Simulation summary

(100)-oriented SnAg$_{4}$Pd surface (C2/m, #12), slab thickness = 8.6 Å / TM (remark: doubtful: it includes the strain energy of another functional's geometry) / γ$_{surf}$: 1.24 J m-2